DFT results

Within r2SCAN+rVV10 and r2SCAN, BaSiP₂ (I-42d, no. 122) is found to have a longitudinal e_max of 0.38 C/m², a maximum longitudinal piezoelectric coefficient d33* of 5.3 pC/N, a highest shear-mode piezoelectric charge coefficient of 17.5 pC/N, a hydrostatic charge coefficient dh (absolute value) of 0.0 pC/N, a piezoelectric voltage constant g33 maximized over crystal orientation of 39.3 mV m/N and a highest thickness coupling coefficient k_t² of 1.2 %. Within r2SCAN+U, CaNiSi₂O₆ clinopyroxene (calculated at 300 K) is found to have a 3rd-order/2nd-order force ratio in percent for thermal displacements with classical statistics of 14, a percent 4-phonon contribution to τ⁻¹ of heat-carrying phonons of 7 and a percentage contribution of tunneling to thermal conductivity of 7. Within r²SCAN, antifluorite K2O (Fm-3m) (at 300 K) is found to have a 50% thermal conductivity accumulation frequency of 75 cm^-1 and a 90% thermal conductivity accumulation frequency of 157 cm^-1. BaCaSi (P4/nmm, no. 129) was studied in r²SCAN, where its Ba-projected mean phonon frequency equals 65 cm^-1, its Ca-projected mean phonon frequency equals 167 cm^-1 and its Si-projected mean phonon frequency equals 189 cm^-1.